Computed values

[DFT-PBEsol] Si_Ti at the (101) twin boundary in C54 TiSi2, one antisite atom per 0.80 nm², with a the shortest axis and c the longest (remark: not checked against measurements): minimum segregation energy over all sites, relative to a substitutional site in bulk TiSi2 (negative if bound) = -0.48 eV
[DFT (r2SCAN)] Ti substituting for Si at the coincidence interface of C54 TiSi2(001) with Si-terminated 3C-SiC(111), substituting for Si 0.7 Å from the interface plane, one antisite atom per 0.59 nm², matched at 3:7 surface cells, rotated by 10.7°, SiC strained by 1.6% and 1%, with a the shortest axis and c the longest (remark: not checked against measurements; an idealized interface, with no sites tried inside the SiC; the antisite atom relaxes over 1 Å off that site): segregation energy from substitutional solution in the TiSi2 bulk (negative when the solute is bound) = -1.57 eV